According to r2SCAN, Ti2HgH (P4/nmm, no. 129) has a shear modulus of 37 GPa and a Young's modulus of 101 GPa. At the r2SCAN level, La3Cr2N6 (I4/mmm, no. 139) shows an energy of formation of -1.19 eV per atom. At the DD-r2SCANH with spin-orbit coupling level, Mg2Ga2Se5 (P-3m1) shows an excess of the least direct gap over the band gap by DD-r2SCANH of 0.00 eV. According to r2SCAN+U, BaCu2O4 (I41/a, no. 88) has a calculated least direct gap of 1.11 eV.